Simulation summary

| Crystal | Space group | Functional | Result |
|---|---|---|---|
| Cu8Au4Ga | Pmm2 | r²SCAN | reflectance at a wavelength of 450 nm 57 %; reflectance at a wavelength of 550 nm 66 %; reflectance at a wavelength of 633 nm 74 %; reflectance at a wavelength of 650 nm 75 % |
| Co3Pt | No. 44 | r²SCAN | magnetization M 1.51 μ_B/atom |
| Cr3CoRh4 | No. 139 | r²SCAN | occupation n_3d per Cr atom 4.9; mean energy of the filled chromium 3d states measured from the Fermi level -2.07 eV; occupation n_3d per Co atom 7.6; mean energy of the filled cobalt 3d states measured from the Fermi level -3.13 eV; occupation n_4d per Rh atom 8.3; mean energy of the filled rhodium 4d states measured from the Fermi level -2.93 eV |
| Pb2PuI6 | C2/m | r2SCAN+rVV10 | magnetization 0.18 T; spin polarisation at the Fermi level 59 % |
| Fe2RhPt3 | No. 65 | r²SCAN | Fe-site μ_spin magnitude (incl. SOC) 3.41 Bohr magnetons; Rh-site μ_spin magnitude (incl. SOC) 0.78 Bohr magnetons; Pt-site μ_spin magnitude (incl. SOC) 0.41 Bohr magnetons; total ms (with SOC) 8.53 μB per formula unit |
| HfTa2Ga | No. 63 | r²SCAN | width of the hyperbolic frequency range 0.00 eV; mean imaginary dielectric constant ε₂ due to interband transitions at wavelengths of 800 to 2500 nm 39 |
| HfTiNb14 | Cmmm | r²SCAN | unscreened free-carrier plasma energy ħω_p 6.21 eV; minimum unscreened plasma energy over polarizations 5.30 eV; energy of the lowest-lying plasmon 10.40 eV; localized surface plasmon resonance quality factor −ε1/ε2 at 633 nm 0.33; solar absorptance of an opaque sample 30 %; T_lum (film thickness 10 nm) 26 % |
| AgCl2F2 | No. 127 | r2SCAN+rVV10 | enthalpy of formation -0.81 eV atom⁻¹ |
| IrCu7Zn3 | No. 8 | r²SCAN | mean Ir Bader volume 18.0 Å3; mean Cu Bader volume 12.1 Å3; mean Zn Bader volume 12.6 Å3 |
| V4Ru5Zn | P4/mmm | r²SCAN | worst-axis ρ0λ 65.2 ×10⁻¹⁶ Ω m²; transport spin polarization Pt 14 % |
| Hg2AuInS4 | No. 121 | r2SCAN+rVV10 | magnitude of CQ(S) 4.33 MHz; highest-frequency S NQR line 2.40 MHz |
| Li2YbVF8 | No. 82 | r2SCAN+U | spin splitting between the valence band edges 1.84 eV; opposite-spin conduction band edge above the CBM 3.48 eV |
| Pd7Cu2Au3 | No. 69 | r²SCAN | CIELAB lightness L* 83; redness (a*) 1; b* coordinate in CIELAB colour space 6; chroma C* 6 |
| Zr4Cr2Ge5 | No. 72 | r²SCAN | shortest Cr–Ge bond length 2.57 Å; shortest Zr–Ge bond length 2.66 Å; closest Ge–Ge contact distance 2.70 Å |
| Ba5Rh2Zn5 | No. 12 | r²SCAN | width of the hyperbolic frequency range 0.00 eV; mean imaginary dielectric constant ε₂ due to interband transitions at wavelengths of 800 to 2500 nm 30 |
| Mn11Fe(PO4)12 | No. 6 | r2SCAN+U | electron effective mass m* 1.90 m_e |
| WMo3Te2Se6 | No. 187 | r2SCAN+rVV10 | modulus of rigidity (G) 34.4 GPa; Young's modulus of elasticity 83.3 GPa; Poisson's ratio 0.21; mass density 7.62 g/cm^3; hydrostatic bulk modulus 37.6 GPa; elastic anisotropy index Aᵁ 3.5 |
| Fr2TlInBr6 | No. 225 | r2SCAN+rVV10 | occupation n_4p per Br atom 5.5; centre of gravity of the occupied Br 4p states with respect to the top of the valence band -1.92 eV |
| Ba6RhIn2 | No. 14 | r²SCAN | volume per atom 46.6 A^3/atom |
| PtS6Cl2 | No. 2 | r2SCAN+rVV10 | hole effective mass at 11° from [1−11] 0.79 m_e; hole effective mass at 23° from [11−1] 1.5 m_e; hole effective mass at 10° from [011] 2.3 m_e |
| Ca13Nb3Si8O36 | No. 1 | r²SCAN | spin splitting between the valence band edges 2.27 eV; opposite-spin conduction band edge above the CBM 0.05 eV |
| La3Rh2Ag2Ge4 | No. 71 | r²SCAN | CIELAB lightness L* 72; redness (a*) -1; b* coordinate in CIELAB colour space 3; chroma C* 3 |
| Sr2Zn3In4Sn | No. 115 | r²SCAN | enthalpy of formation -0.37 eV atom⁻¹ |
| BaAg2CuF6 | P21/c | r²SCAN | E_hull 81 meV/atom; cohesive energy of the solid 3.90 eV atom⁻¹; mass density 5.65 g/cm^3 |